Calculations on a 2D form of Ga2TeS (P63mc, No. 186) (1L) with GW (G0W0 from r2SCAN) yield a computed direct band gap of 2.581 eV.